Simulation summary

Within r²SCAN, Al₅Ba₂SnSr₃ [P-6m2] is found to have a shear modulus of elasticity of 20.8 GPa, a Young's modulus of 52.1 GPa, a Poisson's ratio of 0.25, a crystallographic density Dx of 3.93 g/cc, a bulk modulus of 34.7 GPa and a universal elastic anisotropy (AU) of 0.12.